formula & system & functional & remark & result \\
\hline
bare tungsten(110) & reaction Ru(tmm)(CO)3 → Ru(tmm)(CO)2* + CO* (Ru(tmm)(CO)3 = tricarbonyl(trimethylenemethane)ruthenium) at a full inhibitor layer of butanethiol (bound by BuSH → C4H9S* + ½ H2; 6.1 per nm²), in-plane cell area 1.48 nm², pressure of the gas 10 Pa & transition-state theory on rev-vdW-DF2//r2SCAN+rVV10 & not checked against measurements; from a constrained structure, not a true saddle; the inhibitors move aside, over an unknown barrier; the top may be a constrained point on the way into the layer; with estimated vibrations & common logarithm of the forward reaction rate coefficient (per second, from the adsorbed state) at 250 °C -46.8 \\
amorphous HfO2 with 6.7 OH per nm², carrying the product of Ru(dmbd)(CO)3 → Ru(dmbd)(CO)2* + CO & reaction Ru(dmbd)(CO)2* + H2 → Ru(dmbd)(CO)(H2)* + CO, 1.19 nm² cell, gas at 10 Pa & transition-state theory on optB88-vdW//r2SCAN+rVV10 & not checked against measurements; one patch of a glass that a learned potential made; the ligand could probably leave far faster unaided; the precursor's own reaction is doubtful; with estimated vibrations & common logarithm of the forward reaction rate coefficient (per second, from the adsorbed state) at 250 °C -3.9 \\
amorphous SiO2 with 4.1 OH per nm² & reaction O-[C3H9Si]* + AlHMe2 → O-AlHMe* + [C3H9Si]Me (AlHMe2 = hydridodimethylaluminium) at a full inhibitor layer of (dimethylamino)trimethylsilane (bound by SiMe3(NMe2) + H* → SiC3H9* + C2H7N; 2.8 per nm²), 1.45 nm² cell, gas at 10 Pa & transition-state theory on ωB97M-V//r2SCAN+rVV10 & not checked against measurements; one patch of a glass that a learned potential made; the slab has a lower form; with estimated vibrations & common logarithm of the forward reaction rate coefficient (per second, from the adsorbed state) at 250 °C -1.1 \\
bare Ru(0001) & reaction CoCp(CO)2 → C7H4CoO2* + H* (by C-H scission; CoCp(CO)2 = dicarbonyl(cyclopentadienyl)cobalt) at a full inhibitor layer of acetic acid (bound by AcOH → C2H3O2* + ½ H2; 7.6 per nm²), 1.57 nm² cell, gas at 10 Pa & transition-state theory on rev-vdW-DF2//r2SCAN+rVV10 & not checked against measurements; a structure isn't fully relaxed; a surface atom is drawn up, over an unknown barrier; from a constrained structure, not a true saddle; the inhibitors move aside, over an unknown barrier; with estimated vibrations & common logarithm of the forward reaction rate coefficient (per second, from the adsorbed state) at 250 °C -49.5 \\
clean (100) surface of TiN & reaction [C4H9S]* + TiBr4 → Br* + [C4H9S]TiBr3 at a full inhibitor layer of butanethiol (bound by BuSH → C4H9S* + ½ H2; 5.6 per nm²), less one molecule per cell,, in-plane cell area 1.78 nm², pressure of the gas 10 Pa & transition-state theory on optB88-vdW//r2SCAN+rVV10 & not checked against measurements; from a constrained structure, not a true saddle; the reference layer relaxed to a lower form; with estimated vibrations & common logarithm of the forward reaction rate coefficient (per second, from the adsorbed state) at 400 °C -3.7 \\
bare copper(111) & reaction HfCl4 → HfCl3* + Cl* at a full inhibitor layer of CF3COOH (bound by CF3COOH → C2O2F3* + ½ H2; 6.1 per nm²), less one molecule per cell,, in-plane cell area 1.48 nm², pressure of the gas 10 Pa & transition-state theory on rev-vdW-DF2//r2SCAN+rVV10 & not checked against measurements; from a constrained structure, not a true saddle; the inhibitors move aside, over an unknown barrier; the top may be a constrained point on the way into the layer; with estimated vibrations & common logarithm of the forward reaction rate coefficient (per second, from the adsorbed state) at 250 °C 8.1; lg(k_rev/s⁻¹), T = 250 °C 2.7; log10 of the forward turnover frequency in s⁻¹ at 250 °C, neglecting the reverse reaction -0.8 \\
Mo(110)-(2×1)-O (0.5 ML, threefold hollow sites) & reaction [C6H5N]H* + Ru(EtCp)2 → [C6H5N]Ru(EtCp)* + EtCpH (Ru(EtCp)2 = bis(ethylcyclopentadienyl)ruthenium) at a full inhibitor layer of aniline (bound by aniline → C6H6N* + ½ H2; 3.9 per nm²), in-plane cell area 1.82 nm², pressure of the gas 10 Pa & transition-state theory on optB88-vdW//r2SCAN+rVV10 & not checked against measurements; from a constrained structure, not a true saddle; with estimated vibrations & common logarithm of the forward reaction rate coefficient (per second, from the adsorbed state) at 250 °C -41.3 \\
amorphous Si3N4 surface with 4.3 F atoms and 4.3 NH groups per nm² & reaction N-H* + Ru(PhEt)(Et-chd) → N-Ru(PhEt)(Et-chd·H)* (Ru(PhEt)(Et-chd) = (1-ethyl-1,4-cyclohexadiene)(ethylbenzene)ruthenium), in-plane cell area 1.16 nm², pressure of the gas 10 Pa & transition-state theory on rev-vdW-DF2//r2SCAN+rVV10 & this method missed its lab check on sticking probabilities; a lower path may exist; crowded by its periodic images; its edge-sharing tetrahedra may be unusually reactive; one patch of a glass that a learned potential made; the saddle may be that of another motion; the slab has a lower form; with estimated vibrations & common logarithm of the forward reaction rate coefficient (per second, from the adsorbed state) at 250 °C -3.1 \\